Computed values

Crystal & Symmetry & System & Theory & Remark & Result \\
\hline
F_O defect in a-In-Ga-Zn-O with a cation ratio of In:Ga:Zn = 1:1:4 & - & Fermi energy at the conduction band edge, ½F2 and ½O2 reference states, O site formerly bound to Ga (1.86 Å), Zn (2.06 Å), In (2.09 Å) & r2SCAN & a learned potential made the glass; not checked against measurements; one site in one model; may include the glass's own relaxation; in a larger cell the conduction band may take its electrons; includes a lasting rearrangement of the glass & formation energy (charge -1) 1.24 eV \\
substitutional H at the Ni site 2.1 Å below the Al/Ni-terminated NiAl(110) surface & - & H sits at the side of the vacancy, whose formation is included & rev-vdW-DF2 & this method missed its lab check on pure metals & substitution energy (H taken from gaseous ½ H2, Ni returned to ferromagnetic solid Ni) 1.36 eV; segregation energy (from the like site 4.2 Å deep, negative if this site is favored) -0.05 eV \\
copper (110) surface, bare before adsorption, with 2.8 × 10¹⁴ Br atoms/cm² adsorbed & - & removal of one surface atom as CuBr2(g), simulation cell with a 0.72 nm² cross-section parallel to the surface & RPBE//r2SCAN+rVV10 & not checked against measurements; an upper bound & removal energy (at the easiest site found, with any ligands taken from the surface) 3.15 eV \\
monoclinic HfO2 & - & tungsten-carbon pair (W_{Hf}–C_{O}), C1-symmetric defect at the 4-fold O site, q = -1 & r2SCAN & - & bond length C-W (at the defect) 1.857 Å; net spin moment 1 μB \\
dehydrated a-SiO2 (1.4 free OH nm⁻², strained and exposed Si) & - & methylsilane adsorbed, cell footprint 1.45 nm² & transition-state theory on HSE06-D3(BJ)//r2SCAN+rVV10 & not checked against measurements; one patch of a glass that a learned potential made; the slab has a lower form & Arrhenius activation energy of molecular desorption (250 °C) 0.41 eV; log10 of the rate constant of molecular desorption in s⁻¹ (150 °C) 10.2; log10 of the rate constant of molecular desorption in s⁻¹ (250 °C) 11.2; log10 of the rate constant of molecular desorption in s⁻¹ (350 °C) 11.8; log10 of the rate constant of molecular desorption in s⁻¹ (450 °C) 12.2 \\
amorphous form of InGaZnO4 & - & Ga atom (neighbours O at 1.79, 1.83 and 1.88 Å; H at 1.64 Å; nearest metal Ga at 2.94 Å; 1.64 Å from the defect) at an O vacancy holding one H (charge -1; as H on metal; the missing O was bonded to 1 In, 2 Ga and 1 Zn; nearest metals Zn at 1.8 Å, Ga at 2.2 Å, Ga at 2.4 Å, In at 2.5 Å and Ga at 2.9 Å) & LAK ΔSCF on r2SCAN geometries & not checked against measurements; a learned potential made the glass; it may ionize in a larger cell; metals trap two of the electrons, and in HSE06 such forms are almost never as stable as charge +1; includes a lasting rearrangement of the glass; without the cell's charged background, about 0.2 eV higher per unit of positive charge & core-level Ga 2p binding-energy shift (relative to its element's mean in the defect-free film) -0.03 eV \\
Ge–Nb pair (neutral atoms, isolated) & - & lowest-energy state found, with respect to the isolated atoms & scalar-relativistic PBE0 & not checked against measurements & interaction energy (0.3 Å apart) 8334.4 eV; interaction energy (0.35 Å apart) 5620.0 eV; interaction energy (0.4 Å apart) 3885.3 eV; interaction energy (0.45 Å apart) 2783.7 eV; interaction energy (0.5 Å apart) 2060.4 eV; interaction energy (0.6 Å apart) 1097.4 eV \\
formation of the Si(OH)2⁺/H⁻ ion pair in electron collisions with free SiH(OH)2 molecules & - & - & r2SCAN-D4//ωB97X-D3(BJ) & not checked against measurements & thermochemical threshold energy at 0 K 10.06 eV \\
dissociative electron capture by gaseous FeI(CO) to form the FeI⁻ anion and neutral CO & - & - & PBE0-D3(BJ)//ωB97X-D3(BJ) & not checked against measurements & thermochemical threshold energy at 0 K 0.15 eV \\
the reaction NH3* + Cl* → NH2* + HCl* on Si-terminated NiSi2(111) & - & - & harmonic transition-state theory on rev-vdW-DF2 & this method missed its lab check on barriers; a lower minimum lies just before the saddle & log10 of the forward rate constant in s⁻¹ (200 °C, per site at unit coverages) 4.3; log10 of the forward rate constant in s⁻¹ (300 °C, per site at unit coverages) 6.2; log10 of the forward rate constant in s⁻¹ (400 °C, per site at unit coverages) 7.6 \\
Hg3Tl & Pm-3m & DFT-r2SCAN optimised crystal structure & r2SCAN + Boltzmann transport with a constant mean free path & not checked against measurements & transverse orbital magnetoresistance Δρ/ρ (averaged over three axes, with field times mean free path at 100 T nm) 1.6 %; transverse orbital magnetoresistance Δρ/ρ (averaged over three axes, with field times mean free path at 1000 T nm) 28 %; longitudinal orbital magnetoresistance Δρ/ρ (averaged over three axes, with field times mean free path at 100 T nm) 1.2 %; longitudinal orbital magnetoresistance Δρ/ρ (averaged over three axes, with field times mean free path at 1000 T nm) 16 % \\
gas-phase dissociative ionization e⁻ + nPrOH → CH3CH2CHOH⁺ + H + 2 e⁻ & - & parent molecule: 1-propanol & B2GP-PLYP-D3(BJ)//ωB97X-D3(BJ) & this method's mean absolute error is over its lab check's limit & thermochemical threshold energy at 0 K 10.43 eV \\
perovskite SrHfO3 with 1 Al for Hf and 1 interstitial H in 8 formula units & - & lowest arrangement found, stress-free, space group P1, pseudocubic axes a ≤ b ≤ c & LDA & the same calculation in r2SCAN+rVV10 missed its lab check; the cell is polar, so this may be a frozen ferroelectric's response & soft-mode frequency along a 59 cm-1; soft-mode frequency along b 59 cm-1; soft-mode frequency along c 59 cm-1; soft-mode share of the ionic permittivity along a 0.10; soft-mode share of the ionic permittivity along b 0.18; soft-mode share of the ionic permittivity along c 0.19 \\
the gas-phase reaction GaH2Et → GaH3 + C2H4 & - & - & transition-state theory on CCSD(T)//PBE0-D3(BJ) & not checked against measurements & log10 of the high-pressure rate constant in s⁻¹ (200 °C) -2.9; log10 of the high-pressure rate constant in s⁻¹ (300 °C) -0.2; log10 of the high-pressure rate constant in s⁻¹ (400 °C) 1.7 \\
amorphous InGaO_x (In/Ga = 3/1) & - & O atom (bonded to 4 In; 2.63 Å from the defect) at an O vacancy holding two H (charge +2; as one H on metal and a hydroxyl; the missing O was bonded to 1 In and 2 Ga; nearest metals In at 1.8 Å, Ga at 1.8 Å, Ga at 2.7 Å, Ga at 2.9 Å and Ga at 3.5 Å) & LAK on r2SCAN geometries & such values missed their lab check; a learned potential made the glass & quadrupole coupling C_Q of ¹⁷O -2.15 MHz \\
H3PO4-assisted Si-O hydrolysis step in aqueous etching of SiO2 (modeled by the SiF3-OSi(OH)3 cluster) & - & plus 3 explicit H2O, etchant conc. 1 M, proceeding associatively & ωB97M-V/SMD//B3LYP-D4 & this method missed its lab check & Gibbs energy barrier at 25 °C (largest rise from the reactants or any minimum reached first) 39.8 kJ/mol; log10 of the Eyring rate per bond in s⁻¹ (25 °C, 1 mol/L of etchant) 5.8; log10 of the second-order Eyring rate constant per bond in L mol⁻¹ s⁻¹ (25 °C, dilute limit) 5.8 \\
amorphous Al2O3 & - & reaction Al-O + CH3OH → Al-OCH3 + H-O of one molecule with one Al-O bond, at one 1.91 Å bond picked as typical, with the attacked Al bonded to 5 O, and the leaving O to 4 Al at angles of 91°, 92° and 156° to the bond & r2SCAN on r2SCAN+rVV10 geometries & not checked against measurements; a learned potential made the glass; other bonds change too; the search is unsure in glasses with a metal; includes a lasting rearrangement of the glass & energy of the molecule beside the bond before it reacts (relative to the free gas and the empty glass) 3.17 eV \\
the gas-phase dissociative electron attachment e⁻ + As(SiH3) → As + SiH3⁻ & - & - & ωB97M-V//ωB97X-D3(BJ) & not checked against measurements & thermochemical threshold energy at 0 K 1.03 eV \\
a-InGaZnO (In:Ga:Zn = 5:1:3) & - & In atom (bonded to 6 O; 3.97 Å from the defect) at an O vacancy holding one H (charge +1; as H on metal; the missing O was bonded to 1 Ga and 2 Zn; nearest metals Ga at 1.9 Å, Zn at 2.0 Å, Zn at 2.3 Å, In at 3.0 Å and Ga at 3.4 Å) & HSE06 on r2SCAN geometries & such values missed their lab check, which had only other elements; a learned potential made the glass & quadrupole coupling C_Q of ¹¹⁵In -148 MHz \\
SiO2/Si0.75Ge0.25(001) strained to Si & - & interstitial H (charge +1; 4.5 Å into the amorphous SiO2 from the interface; nearest its centre are H at 0.0 Å, O at 1.0 Å and Si at 2.3 Å) in a stack & PBEsol on HSE06 geometries & atoms' shifts narrowly missed their lab check; one small model of the interface; the alloy is an ordered stand-in & initial-state O 1s binding-energy shift caused by the defect (one atom 1.0 Å from the defect's centre) 3.76 eV; initial-state Si 2p binding-energy shift caused by the defect (mean over 2 atoms 2.3 Å from the defect's centre) 1.65 eV; initial-state O 1s binding-energy shift caused by the defect (one atom 2.4 Å from the defect's centre) 1.26 eV; initial-state O 1s binding-energy shift caused by the defect (one atom 2.7 Å from the defect's centre) 1.23 eV; initial-state O 1s binding-energy shift caused by the defect (one atom 2.8 Å from the defect's centre, the lower in value of 2 sorts there) 0.66 eV; initial-state O 1s binding-energy shift caused by the defect (one atom 2.8 Å from the defect's centre, the higher in value of 2 sorts there) 0.83 eV \\
Si-for-Al substitution in the TiN(001)/a-Al2O3/TiN(001) stack & - & at interface 1, 3.0 Å from the electrode's outer plane, bonded to 4 O, 8.6×10¹³ per cm² & LAK & one site in one model & number of Bader electrons that the electrode gains from the defect -0.71; Bader charge of the Si atom 1.81 e \\
a-InGaZnO (In:Ga:Zn = 1:2:1) & - & O atom (bonded to 1 In, 1 Ga and 1 Zn; 2.98 Å from the defect) at an O vacancy (charge 0; the missing O was bonded to 1 In, 2 Ga and 1 Zn; nearest metals Ga at 1.6 Å, In at 1.7 Å, Ga at 2.1 Å, Zn at 2.5 Å and Zn at 3.6 Å) & r2SCAN & not checked against measurements; a learned potential made the glass; with the core hole its sign may differ & initial-state O 1s binding-energy shift (relative to its element's mean in the defect-free film) -0.42 eV; initial-state O 1s binding-energy shift (relative to the same atom without the defect) -0.37 eV \\
reaction CN* → C* + N* on Si-terminated C54-TiSi2(111) & - & - & RPBE//rev-vdW-DF2 & the surface itself rearranges & activation barrier from the adsorbed reactant 1.05 eV \\
a-SiBCN containing 8 at.% H (Si28B24N54C8H10 cell) & - & one H2 molecule, one cell's permeation bottleneck, inside a 5 Si/2 B/7 N ring, center 1.68 Å from the nearest original glass atom position, tightest contact 1.81 Å from H to H & r2SCAN+rVV10 & the glass is a bond-switching model; for the intact gas, which may also react with the glass & length of the hop over the barrier 6.4 Å; largest net move of an atom of the glass in the hop over the barrier 0.0 Å; barrier of that single hop from its shallower side (at coarser settings) 0.52 eV; barrier of that single hop from its deeper side (at coarser settings) 0.53 eV \\